W2GaC [P6_3/mmc, no. 194] by DFT-PBEsol => lowest optical phonon at the zone centre (negative if imaginary) 59.69 cm⁻¹